Computed values

Formula; Symmetry; System; Method; Remark; Cleavage energy [J/m2]
TaMoSe3Te; Cm, no. 8; 2D sheet, 1-layer slab; rVV10; -; 0.44
ordered W0.4Mo0.6S1.2Se0.8; Cm, no. 8; 2D sheet, 2-layer stack; rVV10; -; 0.48
nickel monoselenide (NiSe); P-3m1, no. 164; 2D sheet, 4-layer stack; BEEF-vdW; -; 0.24
chromium(III) oxide chloride (CrOCl); Pmmn, no. 59; 2D sheet, 2-layer stack; rev-vdW-DF2; -; 0.23
Sn2Te3; R-3m, no. 166; 2D sheet, 2-layer stack; r2SCAN+rVV10; doubtful; 0.34
Ta2W2MoS10; Cm, no. 8; 2D sheet, 1-layer slab; rVV10; -; 0.47
silicon monotelluride (SiTe); Cmc21, no. 36; 2D sheet, 2-layer stack; rev-vdW-DF2; -; 0.37
TaSnS4; P21/m, no. 11; 2D sheet, 1-layer slab; rVV10; -; 0.40